First-principles data

crystal, symmetry, theory, real relative permittivity (n² − k²) at 633 nm, imaginary dielectric function ε2(633 nm)
IrNi2, "P-3m1, No. 164", r2SCAN, -15, 28
Ir2SbSnSr, "P4/nmm, No. 129", r2SCAN, -1.3, 12
Al2CuPd, "P4/mmm, No. 123", r2SCAN, -2.0, 22
C2OSc4, "R-3m, No. 166", r2SCAN, 7.1, 5.2